Computed values

Task: estimate the r2SCAN+rVV10 result for a top Hf atom (originally bonded to 6 F) carrying 3 H (the surface has 3 F fewer) on HfF₄ surface with (100) orientation (surface area of 1.52 nm² per cell).
Answer: Bader charge of the Hf atom 2.60 e, combined Bader charge of the ligands -1.65 e, outward displacement Δz of the hafnium atom -0.08 Å, d_min(Hf–surface) 2.13 Å and no. of Hf-surface bonds left 3

Q: What does r2SCAN+rVV10 give for a top Hf atom (originally bonded to 4 O and 3 Cl) carrying 3 CH3 (the surface has 3 Cl fewer) on chlorinated monoclinic HfO₂(1̄11) surface at a Cl coverage of 9.2 nm⁻² (surface area of 1.31 nm² per cell) (remark: includes the strain of a crowded layer)?
A: The Bader charge of the Hf atom is 2.39 e, the combined Bader charge of the ligands is -1.63 e, the outward displacement Δz of the hafnium atom is 2.63 Å, the d_min(Hf–surface) is 2.12 Å and the no. of Hf-surface bonds left is 1.

Task: estimate the r2SCAN+rVV10 result for a top Hf atom (originally bonded to 6 F) carrying 3 Br (the surface has 3 F fewer) on HfF₄ in amorphous form (surface area of 1.39 nm² per cell) (remark: a state may be metastable; one site of one small amorphous model).
Answer: Bader charge of the Hf atom 2.56 e, combined Bader charge of the ligands -1.68 e, outward displacement Δz of the hafnium atom 0.07 Å, d_min(Hf–surface) 2.04 Å and no. of Hf-surface bonds left 3

Q: What does r2SCAN+rVV10 give for a top Hf atom (originally bonded to already come out onto the surface, 6.3 Å from its site, and has 6 F) carrying 4 OCH3 (the surface has 4 F fewer) on fluorinated monoclinic HfO2(-111), with 18.3 F per nm² (in a rebuilt form of the surface, 1.31 nm² cell) (remark: includes a rearrangement of the surface; the surface has many rebuilt forms, and lower ones may exist; the surface is metastable, as it has a lower form)?
A: The Bader charge of the Hf atom is 2.73 e, the combined Bader charge of the ligands is -2.44 e, the outward displacement Δz of the hafnium atom is -1.28 Å, the d_min(Hf–surface) is 2.23 Å and the no. of Hf-surface bonds left is 1.